Calculated properties

Calculations on an OsSbTe(010) slab (P2$_{1}$/c) (film thickness 9.8 Å) with HSE03 (remark: doubtful: it includes the strain energy of another functional's geometry) yield a surface energy σ of 1.18 J/m².
With r2SCAN, we obtain for Na$_{2}$AgCl$_{3}$ (Fmmm) an isotropic shear modulus μ (Hill approximation) of 14.70 GPa, an E$_{VRH}$ of 38.65 GPa, an elastic stiffness c11 of 52.84 GPa, an elastic stiffness c12 of 30.87 GPa, an elastic stiffness c13 of 20.02 GPa and an elastic stiffness c33 of 65.36 GPa.
With HSE06, we obtain for a Cs$_{2}$SrZn$_{2}$S$_{4}$(010) slab (C2/m) (film thickness 4.1 Å) a calculated E$_{g}$ of 2.68 eV.
With r2SCAN, we obtain for Hf5AlPb2 (I4/mcm) a cell parameter a of 11.13 Å, a c of 5.556 Å, a calculated density of 12.87 g/cm3, a mean distance to the closest neighbouring atom of 2.867 Å and a smallest interatomic separation of 2.778 Å.
With r2SCAN, we obtain for a tin-for-antimony substitution (next to 4 Ga) in InGa$_{4}$As$_{2}$Sb$_{3}$ (I$\bar{4}$m2) (1 out of 15) a cell parameter a of 4.255 Å, a c of 30.36 Å, an average distance from the impurity site to the 4 nearest atoms of 2.589 Å and a relative change in volume per atom of 0.021 %.
Calculations on an antimony-for-nickel substitution (6-fold site) in Ni$_{2}$Mo$_{3}$O$_{8}$ (P6$_{3}$mc) (1 out of 4) with HSE06 (remark: doubtful) yield a total magnetic moment per cell of 5 μ_B.
Calculations on AgCu$_{9}$ (Cmmm) with SevenNet-0 (machine-learned potential) yield a formation enthalpy of 0.04 eV atom⁻¹.
With LDA, we obtain for a sheet of ZrS2Br2 (C2/m) (2 layers) an electron affinity (EA) of 4.73 eV.
With HSE12s, we obtain for a thin film exposing the (110) face of Ru$_{4}$CuAl$_{5}$ (thickness ≈ 9 Å, indexed as {310} in the underlying cubic cell) a density of states within about 0.2 eV of the Fermi energy of 0.322 states/eV per atom.
Calculations on a Ba$_{2}$Bi(100) slab (I4/mmm) (film thickness 7.8 Å) with LDA (remark: doubtful: it includes the strain energy of another functional's geometry) yield a surface energy σ of 0.69 J/m².
Calculations on a KAuC$_{2}$(110) slab (P4/mmm) (film thickness 6.0 Å) with r2SCAN yield an electron affinity (EA) of 2.50 eV.
Calculations on a gallium-for-iron substitution (15-fold site) in η-Fe$_{5}$Si$_{3}$ (1 out of 20) with r2SCAN yield a cell parameter a of 6.728 Å, a c of 4.646 Å, an average distance from the impurity site to the 15 nearest atoms of 2.804 Å and a relative change in volume per atom of 0.478 %.
Calculations on a gallium-for-silicon substitution (site 4 of 5) in Ta$_{3}$Si$_{5}$C$_{8}$ (Pm) (1 out of 10) with r2SCAN yield an energy of substitution of 0.23 eV.
Calculations on Sc3Hf3MnSe2 (P-62m) with PBEsol+DMFT yield a calculated E$_{g}$ of 0.00 eV.
With r2SCAN, we obtain for a neutral titanium antisite on the hafnium site (4-fold site) in Hf$_{2}$Ti$_{6}$C$_{5}$ (Cm) (26-site supercell, all Δμ = 0 relative to the elemental phases) a formation enthalpy of -0.06 eV.
With r2SCAN, we obtain for a neutral N vacancy (next to 1 Nb and 5 W) in NbWCN (Cm) (24-atom cell) a mean outward displacement of first-shell atoms from the defect site of 0.014 Å and a maximum atomic displacement in the host lattice of 0.044 Å.
With rVV10, we obtain for V substituting for Hf (site 1 of 2) in HfTiS3Se (P-1) (1 in 4) (remark: doubtful: it relaxed to a cell whose proportions differ from the given one's by over 8%) a density of states within about 0.4 eV of the Fermi energy of 0.308 states/eV per atom, an electron spin polarization in an energy window around E$_{F}$ of 44.44 %, a total magnetic moment per cell of 1.137 μ_B and a maximum atom-resolved spin moment of 1.136 μ_B.
Calculations on the (0001) surface of Mg3V2O8 (R-3m) (4.6 Å film) with HSE06 yield an IP of 4.42 eV.
With r2SCAN+SOC, we obtain for RbBeCl3 (C2/m) a calculated largest energy gap near the Fermi level of 6.249 eV and a calculated occupied-unoccupied gap of 6.249 eV.
Calculations on a thin film exposing the (101) face of Sr$_{2}$Ag$_{2}$In (film thickness ~9 Å, plane indexed on the ordered lattice, Na replacing the outermost Sr atoms) with r2SCAN yield an electron work function of 2.78 eV.
With PBEsol+SOC, we obtain for a MnSn$_{4}$Te$_{5}$(110) slab (I4) (film thickness 6.9 Å) (remark: not the ground state) a net magnetization of 0.50 μ_B/atom.
Calculations on inverse Heusler Fe$_{2}$CoGe with PBEsol+DMFT yield a largest long-lived d-shell local moment in the paramagnetic state of 2.492 μ_B and a maximum equal-time d-shell moment of 2.708 μ_B.
Calculations on a neutral lanthanum vacancy (7-fold site) in La$_{5}$Sn$_{3}$Br (P6$_{3}$/mcm) (cell size N$_{atoms}$ = 36) with HSE06 yield a density of states within about 0.4 eV of the Fermi energy of 0.566 states/eV per atom.
With HSE12, we obtain for ZnGa$_{2}$Se$_{3}$Te (C2) a hole conductivity effective mass (directional harmonic mean) of 0.342 m₀.
With rev-vdW-DF2, we obtain for a neutral iron vacancy (next to 4 Ni, 4 Pd and 4 Pt) in Fe$_{2}$Pt$_{2}$PdNi$_{3}$ (P4mm) (32-site supercell, all Δμ = 0 relative to the elemental phases) (remark: doubtful: it includes the strain energy of another functional's geometry) a formation enthalpy of 1.14 eV.
With r2SCAN+SOC, we obtain for Sc$_{7}$Cl$_{12}$ (R$\bar{3}$) a density of states within about 0.4 eV of the Fermi energy of 0.718 states/eV per atom.
With r2SCAN, we obtain for a Sr$_{4}$Bi$_{2}$O(100) slab (I4mm) (film thickness 12.4 Å) a mean distance to the closest neighbouring atom of 2.825 Å, a distance between the top and bottom atomic planes of the slab of 10.66 Å and a smallest interatomic separation of 2.454 Å.
With PET-OMat-S (machine-learned potential), we obtain for Y4SiSbTe2 (P2/m) an isotropic shear modulus μ (Hill approximation) of 33.74 GPa, an E$_{VRH}$ of 84.87 GPa and a Poisson's ratio (Voigt–Reuss–Hill average) of 0.258.
Calculations on a rhenium-for-tin substitution in orthorhombic cadmium orthostannate (1 out of 4) with r2SCAN (remark: doubtful: differences from other cells or methods may come from unequal k-meshes, smearings or other settings) yield a maximum atom-resolved spin moment of 1.705 μ_B.
With PBEsol, we obtain for Cr2Co3Ir3 (Fmmm) (remark: doubtful) a bulk elastic modulus of 249 GPa.
With OFR2, we obtain for the (110) surface of AuAgIn (I4mm) (9.0 Å film) (remark: doubtful: it includes the strain energy of another functional's geometry) a surface energy σ of 0.64 J/m².
With PBEsol, we obtain for a Ta$_{2}$Mo$_{2}$C$_{3}$(001) slab (C2/m) (film thickness 10.4 Å) a density of states within about 0.2 eV of the Fermi energy of 0.419 states/eV per atom.